Simulation summary

We ran ωB97X-D3(BJ) on an intermediate of the gas-phase ligand exchange Cu(iPr-amd) + AlH3 → CuH + AlH2(iPr-amd) (singlet, with both the old and the new bonds; iPr-amd: N,N'-diisopropylacetamidinate) and found that its length of the Cu–N bond that is cleaved in the reaction is 1.90 Å, its Cu-N Mayer bond order (bond broken by the reaction) is 0.57, its length of the Al–H bond that is cleaved in the reaction is 1.86 Å, its Al-H Mayer bond order (bond broken by the reaction) is 0.34, its d(Cu–H) for the bond formed by the reaction is 1.55 Å and its copper-hydrogen bond order from Mayer analysis for the bond that the reaction forms is 0.59.

When an Al atom occupying an Ta site in amorphous TaB2 (average over sites) is calculated with r2SCAN (remark: a learned potential made the glass), the electrons lost by Al according to Bader charge analysis is 2.19 e, the atoms-in-molecules (AIM) volume of Al is 5.0 Å3, the atomic magnetic moment of Al is 0.0 μB and the nearest-neighbour distance from Al is 2.18 Å.

We ran HSE06 on an interface-adjacent O vacancy in the Al2O3/In0.5Ga0.5As(001) heterostructure with a cation-terminated In0.5Ga0.5As surface (5.8 Å into the amorphous Al2O3 from interface 2, the lower cation-terminated (001) face of In0.5Ga0.5As against Al2O3, at a site bonded to 3 Al, Fermi level at the VBM of In0.5Ga0.5As, against O2 molecules) (remark: one site in one model; not checked against measurements) and found that its E_form(q = 0) is 6.23 eV.

When the reaction RuCpEt(CO)2 → C9H9O2Ru* + H* (by C-H scission; RuCpEt(CO)2 = dicarbonyl(cyclopentadienyl)(ethyl)ruthenium) at a full inhibitor layer of acetic acid (bound by AcOH → C2H3O2* + ½ H2; 7.6 per nm²), less one molecule per cell, on clean (0001) surface of ruthenium (cell footprint 1.57 nm², gas pressure set to 10 Pa) is calculated with transition-state theory on optB88-vdW//r2SCAN+rVV10 (remark: not checked against measurements; a product has no bond to the surface, and might desorb; other bonds change too; with estimated vibrations), the log10(k_rev/s⁻¹) at 250 °C is 10.3.

We ran r2SCAN+rVV10//rev-vdW-DF2 on TiBr adsorbed on the Si-terminated C54-TiSi2(111) surface precovered with 8.8 Si atoms/nm² (supercell area of 1.36 nm²) (remark: the same calculation in rev-vdW-DF2 missed its lab check on clean surfaces) and found that its formation energy with Ti(s), HBr(g) and H2(g) as reference states is -2.78 eV and its adsorption energy difference from the bare surface (positive if weaker) is -0.18 eV.

We ran r2SCAN+rVV10 on initially bare amorphous Al2O3, after adsorbing 9.9 HCl per nm² (1.11 nm² cell) (remark: a rebuilt layer, which a real surface needn't reach; one patch of a glass that a learned potential made) and found that its E_v of the slab's upper half relative to E_vac is -8.31 eV and its vacuum-referenced CBM projected on the upper half of the slab is -3.19 eV.

When HF2⁻-induced splitting of the Ge–N bond in the oxidized germanium nitride surface model Ge(OH)3-NHGe(OH)3 under aqueous conditions (1 M etchant, 3 more waters treated explicitly, associative channel) is calculated with LC-ωPBE-D3(BJ)/SMD//B3LYP-D4 (remark: this method missed its lab check; in ωB97M-V/SMD it lies below a neighboring minimum, so is no barrier from that side), the activation free energy from the separated reactants to the first transition state (Ge–F bond formation) at 25 °C is 26.8 kJ/mol.

When an O atom (bonded to 2 In and 1 Ga at 1.90 to 2.10 Å) in amorphous indium gallium zinc oxide with an atomic ratio of In:Ga:Zn = 2:2:1 (melt-quench model no. 5, without defects) is calculated with r2SCAN (remark: such values missed their lab check; a learned potential made the glass), the ¹⁷O quadrupole coupling C_Q (eQV_zz/h) is 4.85 MHz and the asymmetry parameter of the nuclear quadrupole interaction is 0.52.

We ran CCSD(T)//ωB97X-D3(BJ) on the gas-phase dissociation CF3C≡CF → CF3 + C2F (parent molecule: tetrafluoropropyne) (remark: not checked against measurements) and found that its bond dissociation energy at 0 K is 5.41 eV.

We ran r2SCAN+rVV10 on the reaction N-H* + Hf(NMe2)4 → N-Hf(NMe2)3* + HNMe2 (Hf(NMe2)4 = tetrakis(dimethylamido)hafnium) at a full inhibitor layer of methanesulfonic acid (bound by MeSO3H + NH2* → CH3SO3* + NH3; 3.4 per nm²) on amorphous Si3N4 with 4.3 NH2 and 4.3 NH per nm² (1.16 nm² cell) (remark: not checked against measurements; its edge-sharing tetrahedra may be unusually reactive; one patch of a glass that a learned potential made; the slab has a lower form) and found that its energy of the transition state with respect to the separated reactants is 1.26 eV, its activation barrier from the adsorbed state is 2.11 eV, its inhibitor-induced shift in transition-state energy (inhibited minus uninhibited surface, each at its best site) is 2.17 eV, its energy change of reaction from isolated reactants to adsorbed products is 1.24 eV and its ΔE_rxn (separated reactants → separated products) is -0.19 eV.

We ran ωB97M-V//ωB97X-D3(BJ) on the reaction GeH2(py)(g) + e⁻ → GeH2⁻(g) + C5H5N(g) (py: pyridine) (remark: not checked against measurements) and found that its thermochemical onset at 0 K is 0.00 eV.

When the reaction OH* + EtSH → SEt* + H2O (EtSH = ethanethiol) on a-SiO2 (4.1 OH/nm²) (surface cell area 1.45 nm²) is calculated with rev-vdW-DF2//r2SCAN+rVV10 (remark: r2SCAN+rVV10 missed its lab check on barriers; one patch of a glass that a learned potential made; the slab has a lower form), the activation barrier from the adsorbed state is 1.71 eV and the energy of the transition state with respect to the separated reactants is 0.91 eV.